| Crystal | Space group | Method | Result |
|---|---|---|---|
| K3PbPu3S8 | R-3m | r²SCAN+rVV10 | avg. Bader charge (K) 0.82 e; avg. Bader charge (Pb) 1.01 e; avg. Bader charge (Pu) 1.94 e; avg. Bader charge (S) -1.16 e |
| Cs3RbV2O7 | C2/m | r2SCAN | avg. Bader charge (Cs) 0.87 e; avg. Bader charge (Rb) 0.88 e; avg. Bader charge (V) 2.21 e; avg. Bader charge (O) -1.13 e |
| Ti2RuPt | Cmcm | r2SCAN | avg. Bader charge (Ti) 1.50 e; avg. Bader charge (Ru) -1.11 e; avg. Bader charge (Pt) -1.89 e |
| NaLi2AsS4 | I-42m | r2SCAN | avg. Bader charge (Na) 0.88 e; avg. Bader charge (Li) 0.89 e; avg. Bader charge (As) 1.23 e; avg. Bader charge (S) -0.97 e |
| C6H10O2S | Pnma | r²SCAN+rVV10 | avg. Bader charge (C) -0.06 e; avg. Bader charge (H) 0.05 e; avg. Bader charge (O) -1.37 e; avg. Bader charge (S) 2.57 e |
| La8As3Se4S | R-3m | r²SCAN+rVV10 | avg. Bader charge (La) 1.60 e; avg. Bader charge (As) -1.81 e; avg. Bader charge (Se) -1.46 e; avg. Bader charge (S) -1.55 e |
| In2HfI2Cl4 | C2/m | r²SCAN+rVV10 | avg. Bader charge (In) 0.79 e; avg. Bader charge (Hf) 2.35 e; avg. Bader charge (I) -0.57 e; avg. Bader charge (Cl) -0.70 e |
| Tl2HgIn2Cl6 | P-1 | r²SCAN+rVV10 | avg. Bader charge (Tl) 0.76 e; avg. Bader charge (Hg) 0.03 e; avg. Bader charge (In) 1.19 e; avg. Bader charge (Cl) -0.65 e |
| CaZnBi2 | P4/nmm | r²SCAN+rVV10 | avg. Bader charge (Ca) 1.39 e; avg. Bader charge (Zn) 0.13 e; avg. Bader charge (Bi) -0.76 e |
| La7SbBr12 | R-3 | r²SCAN+rVV10 | avg. Bader charge (La) 1.60 e; avg. Bader charge (Sb) -2.04 e; avg. Bader charge (Br) -0.76 e |
| Ti3Sb | I4/mcm | r2SCAN | avg. Bader charge (Ti) 0.56 e; avg. Bader charge (Sb) -1.68 e |
| C12H10Br2N2Zn | P-1 | r²SCAN+rVV10 | avg. Bader charge (N) -1.36 e; avg. Bader charge (H) 0.09 e; avg. Bader charge (Zn) 1.12 e; avg. Bader charge (C) 0.17 e; avg. Bader charge (Br) -0.64 e |
| Y5TeSe4 | C2/m | r²SCAN+rVV10 | avg. Bader charge (Y) 1.66 e; avg. Bader charge (Te) -1.51 e; avg. Bader charge (Se) -1.70 e |
| Sr2Au2Pb | Cmmm | r2SCAN | avg. Bader charge (Sr) 1.39 e; avg. Bader charge (Au) -0.95 e; avg. Bader charge (Pb) -0.88 e |
| Ba3NiZn2 | Pnma | r2SCAN | avg. Bader charge (Ba) 0.96 e; avg. Bader charge (Ni) -0.93 e; avg. Bader charge (Zn) -0.98 e |
| U3F12·H2O | Cm | r²SCAN+U | avg. Bader charge (U) 2.96 e; avg. Bader charge (O) -1.23 e; avg. Bader charge (H) 0.64 e; avg. Bader charge (F) -0.75 e |
| TlSrBr3 | P2_1/m | r²SCAN+rVV10 | avg. Bader charge (Tl) 0.70 e; avg. Bader charge (Sr) 1.58 e; avg. Bader charge (Br) -0.76 e |
| Y2Rh5Zn2Sn | P4/mbm | r2SCAN | avg. Bader charge (Y) 1.75 e; avg. Bader charge (Rh) -0.82 e; avg. Bader charge (Zn) 0.06 e; avg. Bader charge (Sn) 0.49 e |
| Cr4AlSi | P4/mmm | r2SCAN | avg. Bader charge (Cr) 0.00 e; avg. Bader charge (Al) 0.57 e; avg. Bader charge (Si) -0.58 e |
| Y6BiP2Se3 | C2/m | r²SCAN+rVV10 | avg. Bader charge (Y) 1.75 e; avg. Bader charge (Bi) -1.69 e; avg. Bader charge (P) -2.10 e; avg. Bader charge (Se) -1.54 e |
| Ba3SrZn8 | P3m1 | r2SCAN | avg. Bader charge (Ba) 1.02 e; avg. Bader charge (Sr) 1.26 e; avg. Bader charge (Zn) -0.54 e |
| KNa2LiBr4 | Cmcm | r²SCAN+rVV10 | avg. Bader charge (K) 0.85 e; avg. Bader charge (Na) 0.87 e; avg. Bader charge (Li) 0.89 e; avg. Bader charge (Br) -0.87 e |
| Y5Zr | Cm | r2SCAN | avg. Bader charge (Y) 0.46 e; avg. Bader charge (Zr) -2.15 e |
| K3DyY2O6 | C2/m | r2SCAN | avg. Bader charge (K) 0.81 e; avg. Bader charge (Dy) 2.11 e; avg. Bader charge (Y) 2.16 e; avg. Bader charge (O) -1.48 e |
| CaAu3Sn3 | P2_1/m | r2SCAN | avg. Bader charge (Ca) 1.46 e; avg. Bader charge (Au) -0.86 e; avg. Bader charge (Sn) 0.37 e |
| Ba2IrO3 | Immm | r2SCAN | avg. Bader charge (Ba) 1.49 e; avg. Bader charge (Ir) 0.76 e; avg. Bader charge (O) -1.25 e |
| C14H12O3 | P-1 | r²SCAN+rVV10 | avg. Bader charge (C) 0.17 e; avg. Bader charge (H) 0.11 e; avg. Bader charge (O) -1.22 e |
| YNiZn | P-62m | r2SCAN | avg. Bader charge (Y) 1.57 e; avg. Bader charge (Ni) -1.17 e; avg. Bader charge (Zn) -0.40 e |
| CaPuV2O8 | I-4m2 | r²SCAN+U | avg. Bader charge (Ca) 1.65 e; avg. Bader charge (Pu) 2.63 e; avg. Bader charge (V) 2.28 e; avg. Bader charge (O) -1.10 e |
| Ba3Co2O8 | R-3m | r²SCAN+U | avg. Bader charge (Ba) 1.64 e; avg. Bader charge (Co) 1.62 e; avg. Bader charge (O) -1.02 e |
| Cs2TlMoBr6 | Fm-3m | r²SCAN+U+rVV10 | avg. Bader charge (Cs) 0.88 e; avg. Bader charge (Tl) 0.70 e; avg. Bader charge (Mo) 1.53 e; avg. Bader charge (Br) -0.67 e |
| Sc2Ni5As3 | Cmc21 | r2SCAN | avg. Bader charge (Sc) 1.58 e; avg. Bader charge (Ni) -0.19 e; avg. Bader charge (As) -0.75 e |